First-principles data

Crystal, Symmetry, Method, Result
CsF8Sn2V, No. 2, r²SCAN+U, μ_0M 0.11 T
C14H18ClNO2, No. 2, r²SCAN+rVV10, hole eff. mass (a direction) 2.1 m_e
GdAg2InO4, P-3m1, r²SCAN, In 5s orbital occupancy per atom 0.6; In 5s-band center vs. VBM (occupied states) -5.30 eV; In 5p orbital occupancy per atom 0.7; In 5p-band center vs. VBM (occupied states) -3.51 eV; O 2p orbital occupancy per atom 4.9; O 2p-band center vs. VBM (occupied states) -2.75 eV
WCo3, Pm-3m, r²SCAN, magnitude of the spin contribution to the tungsten magnetic moment in the presence of SOC 0.18 Bohr magnetons; magnitude of the spin contribution to the cobalt magnetic moment in the presence of SOC 0.49 Bohr magnetons; net μ_spin (SOC) 1.04 μB per formula unit